Mo (Im-3m), Ni_Mo-C_i pair, 1.83 Å pair in a 108-site cell, 4 host atoms common to both first shells, C–Mo coordination number 5 by r2SCAN → change in relaxation volume upon pair formation -2.4 Å^3, greatest distance moved by a host atom 0.32 Å, QTAIM atomic charge q(Ni) -0.31 e, nearest Ni–Mo separation 2.57 Å, Ni off-site displacement 0.42 Å, QTAIM atomic charge q(C) -1.37 e
Ru (P63/mmc), Si_Ru-C_i pair, 3.37 Å pair in a 96-site cell, 3 host atoms common to both first shells, C–Ru coordination number 6 by r2SCAN → change in relaxation volume upon pair formation -0.1 Å^3, greatest distance moved by a host atom 0.11 Å, QTAIM atomic charge q(Si) 0.36 e, nearest Si–Ru separation 2.61 Å, Si off-site displacement 0.06 Å, QTAIM atomic charge q(C) -0.84 e